Calculated properties

## Ta5WNb2C6 in Pm, #6
PET-OMat-S (machine-learned potential) results
ΔEf: -0.47 eV atom⁻¹

## alpha-silver difluoride
DFT-r2SCAN results
remark: doubtful: it includes the strain energy of another functional's geometry
ΔEf: -1.32 eV atom⁻¹
measured: formation enthalpy -359.6 kJ/mol (298 K)

## SiGeO4 in P21/c
DFT-PBE results
ΔEf: -1.82 eV atom⁻¹

## YNi2Ge2 in I4/mmm, #139
MACE-MPA-0 (machine-learned potential) results
ΔEf: -0.70 eV atom⁻¹

## In4Al3GaO12 in R3, #146
DFT-PBE results
ΔEf: -2.06 eV atom⁻¹

## In2AlGaO6 in Cm
DFT-r2SCAN results
remark: doubtful: it includes the strain energy of another functional's geometry
ΔEf: -2.16 eV atom⁻¹

## Be2Al3GaO8 in Pm
MACE-MPA-0 (machine-learned potential) results
ΔEf: -2.85 eV atom⁻¹

## Na8IrPtO8 in P4/m
DFT-PBEsol results
remark: doubtful: a missing or small moment may come from starting with too little spin, or none
ΔEf: -1.23 eV atom⁻¹

## GeSe2 (germanium(IV) selenide) in P3_121, #152
MACE-MPA-0 (machine-learned potential) results
ΔEf: -0.19 eV atom⁻¹
measured: GeSe2 (phase not stated): formation enthalpy -93.2 kJ/mol (single crystal, 298.15 K, mean of two discrepant calorimetric methods, uncertainty 12 kJ/mol, fluorine combustion)

## Zr2O2TeS in P2_1, #4
MACE-MPA-0 (machine-learned potential) results
ΔEf: -2.27 eV atom⁻¹

## TiCrC2 in R-3m, #166
SevenNet-l3i5 (machine-learned potential) results
ΔEf: -0.41 eV atom⁻¹

## WTeMo2O12 in I4mm
rSCAN results
remark: doubtful: it includes the strain energy of another functional's geometry
ΔEf: -1.83 eV atom⁻¹